Simulation summary

Si nitride Si-N bond cleavage by OH⁻ (Si(NH2)2(OH)-NHSiH3 cluster, aqueous phase), 4 extra explicit H2O, [etchant] = 1 M, associative pathway by ωB97M-V/SMD//B3LYP-D4 (remark: this method missed its lab check; in ωB97M-V/SMD it lies below a neighboring minimum, so is no barrier from that side) -> ΔG(separated reactants → H-transfer TS3) at 25 °C 46.6 kJ mol⁻¹, Gibbs free energy of the fourth transition state (H transfer) relative to the separated reactants at 25 °C 41.5 kJ mol⁻¹, Gibbs free energy of TS5 (H transfer) relative to the separated reactants at 25 °C 26.7 kJ mol⁻¹
Si-Ge bond-breaking step in wet etching of SiGe (modeled by the Si(GeH3)(OH)2-GeH3 cluster) by liquid water, associative pathway in pure water, 6 extra explicit H2O by PBE0-D3(BJ)/SMD//B3LYP-D4 (remark: this method missed its lab check; in ωB97M-V/SMD it lies below a neighboring minimum, so is no barrier from that side) -> ΔG(separated reactants → H-transfer TS3) at 25 °C 31.4 kJ mol⁻¹
Ta–O bond cleavage in TaO(OH)2-OTaO(OH)2 (Ta2O5 cluster model) by acetic acid in aqueous solution, with 3 extra explicit water molecules and 1 M etchant, route where the new group first attaches to the metal by LC-ωPBE-D3(BJ)/SMD//B3LYP-D4 (remark: this method missed its lab check; in ωB97M-V/SMD it lies below a neighboring minimum, so is no barrier from that side; includes the metal's uptake of water; the metal may hold too few waters; forms with a further bridge, which can be much lower, were left out) -> ΔG(separated reactants → H-transfer TS3) at 25 °C -67.6 kJ mol⁻¹
aqueous scission of the silicon–oxygen bond in Si(OSiH3)(OH)F-OSiH3 (a molecular model for SiO2) by H3PO4 in the presence of H3O⁺, associative reaction path, 1 M etchant as a preformed complex, 3 added explicit waters by PBE0-D3(BJ)/SMD//B3LYP-D4 (remark: this method missed its lab check; in ωB97M-V/SMD it lies below a neighboring minimum, so is no barrier from that side) -> Gibbs free energy of TS3 (Si-O bond cleavage) relative to the separated reactants at 25 °C 67.8 kJ mol⁻¹